r²SCAN+rVV10 run on antipolar Pbca-ZrO2 with 18.8% of the host cations replaced by iron and 4.69% of the oxygen sites left vacant to compensate, fully relaxed Zr26Fe6O61 supercell, one special quasi-random structure finished: mean Bader charge on Fe atoms = 1.84 e, mean Bader charge on Zr atoms = 2.68 e, mean Bader charge on O atoms = -1.32 e
r²SCAN+rVV10 run on CoCl2(10-14) with one added CoCl2 unit, reaction Co* + pyridine(g) → Co(py)* (py = pyridine) at the added Co atom (originally bonded to 4 Cl), 1.49 nm² cell (remark: not checked against measurements) finished: reaction energy of the ligand uptake step = -2.18 eV
r²SCAN-D4//ωB97X-D3(BJ) run on gas-phase ion-pair formation e⁻ + Hthd → thd⁺ (rearranged) + H⁻ + e⁻, parent molecule: 2,2,6,6-tetramethyl-3,5-heptanedione (enol), thd: the neutral radical of the 2,2,6,6-tetramethyl-3,5-heptanedionato ligand (remark: not checked against measurements) finished: 0 K thermochemical limit for the reaction = 9.46 eV
LAK on r²SCAN geometries run on a-InGaZnO (In:Ga:Zn = 2:2:1), O atom (bonded to 3 In and 1 Ga; to 2 In and 1 Ga without the defect; 3.74 Å from the defect) at interstitial H (charge -1; as a hydroxyl; nearest metals In at 2.6 Å, In at 2.6 Å, In at 2.8 Å, Zn at 3.1 Å and In at 3.2 Å) (remark: such values missed their lab check; a learned potential made the glass; metals trap two of the electrons, and in HSE06 such forms are almost never as stable as charge +1; includes a lasting rearrangement of the glass) finished: ¹⁷O quadrupolar coupling constant C_Q = -4.36 MHz
r²SCAN+rVV10 run on monoclinic HfO2 of space group P21/c doped with Gd (3.12% of cation sites) and Sc (3.12% of cation sites), compensated by vacancies on 1.56% of O sites, fully relaxed Hf30GdScO63 supercell, one special quasi-random structure finished: mean Born dynamical charge of Gd = 3.97 e, mean Born dynamical charge of Hf = 5.11 e, mean Born dynamical charge of Sc = 3.77 e, mean Born dynamical charge of O = -2.56 e
RPBE run on fully strained (unrelaxed in-plane) epitaxial W layer on Zn(0001) (remark: the same calculation in r2SCAN+rVV10 missed its lab check on wetting; a layer relaxed to another structure in this method) finished: energy cost per atom of growing monolayer 3 from strain-free bulk metal = 0.62 eV
HSE06 ΔSCF on r²SCAN geometries run on indium gallium zinc oxide (InGaZnO4) in P2/m, defect pair of interstitial oxygen and a silicon dopant on a gallium site, Ga and Zn ordered in rows, charge +1, on the O site with 1 Ga at 1.94 Å and 3 In at 2.21 to 2.23 Å, atom: Si with 5 O at 1.70 to 1.81 Å, part of the defect (remark: such values missed their lab check; the frozen core may make Si's shifts 10 to 20% too large) finished: Si 2p BE shift referenced to the silicon-on-gallium defect with charge +1 = 0.25 eV
HSE run on monoclinic gallium sesquioxide, carbon dopant on an oxygen site, charge +3, spin 1/2, on the O site with 3 Ga at a mean 1.91 Å, about C1 symmetry, nucleus: Ga with 4 O at 1.79 to 1.94 Å, 2.67 Å from the atom with the most spin (remark: this charge is never the stable one) finished: C_Q(⁶⁹Ga) = 37.3 MHz, EFG asymmetry (V_xx − V_yy)/V_zz = 0.69, net spin within the atom's Voronoi cell = 0.008 electrons, PAW-sphere s spin population of the atom = 0.004 electrons, p-orbital spin population in the atom's PAW sphere = 0.006 electrons, integrated d spin density inside the atomic PAW sphere = 0.001 electrons
HSE run on GaN (wurtzite), Lu content 41.7% of cation sites, fully relaxed Ga28Lu20N48 supercell, one special quasi-random structure (remark: not checked against measurements) finished: v_L along c at constant D = 5.36 km/s
B2GP-PLYP-D3(BJ)//ωB97X-D3(BJ) run on gaseous CoOBr2, name: dibromooxocobalt (remark: not checked against measurements; the double hybrid and the other functionals disagree; not a one-electron transition, so may not be a spectrum's first strong band) finished: vertical detachment energy of the anion = 6.12 eV
LC-ωPBE-D3(BJ)/SMD//B3LYP-D4 run on wet-chemical oxidation of the silicon–germanium bond in SiH2(GeH3)–GeH3 (SiGe cluster model) by aqueous peracetic acid, oxidation by a one-step mechanism, 1 mol dm⁻³ etchant, 3 explicit water molecules added (remark: this method missed its lab check) finished: relative Gibbs energy of the pre-reactive complex (25 °C, separated reactants as zero) = 19.5 kJ mol⁻¹, Gibbs energy of the transition state relative to the separated reactants (Si-O forms, Ge-O forms, Si-Ge breaks, O-O breaks and H transfer, 25 °C) = 136.7 kJ/mol, G(product complex) − G(separated reactants) at 25 °C = -401.5 kJ mol⁻¹
PBEsol on r²SCAN geometries run on interstitially incorporated Al in amorphous WSi2, geometry-optimized from the largest cavities, site average (remark: not checked against measurements; a learned potential made the glass) finished: E_sol (ref. bulk Al) = -0.25 eV
rev-vdW-DF2 run on Mo((CH3)3CN)Cl adsorbed on Mo(110) finished: shortest adsorbate-surface Mo-Mo bond length = 2.42 angstrom, closest N(ads)–Mo(surf) contact = 2.14 angstrom, closest Cl(ads)–Mo(surf) contact = 2.57 angstrom, length of the longest C-C bond within the adsorbed species = 1.54 angstrom, Mo–C bond length in the adsorbate = 2.66 angstrom, Mo–N bond length in the adsorbate = 2.14 angstrom
r²SCAN+rVV10//rev-vdW-DF2 run on reaction Ir(cod)(Cp)* → Ir(cod)* + (Cp)* on Ir(211), cod: 1,5-cyclooctadiene (remark: this method puts whole depositions too far uphill) finished: reaction energy relative to isolated adsorbed species, without coadsorbate interactions = -4.04 eV
CCSD(T)//ωB97X-D3(BJ) run on gas-phase dissociative ionization e⁻ + CNMe → NMe + C⁺ + 2 e⁻, parent molecule: methyl isocyanide finished: 0 K thermochemical limit for the reaction = 19.91 eV
r²SCAN run on I2 stacking fault on (0001) in a random wurtzite Zn0.917Mg0.083O alloy, local composition same as the bulk alloy (unsegregated) (remark: this method missed its lab check) finished: stacking fault energy = 76.6 mJ/m²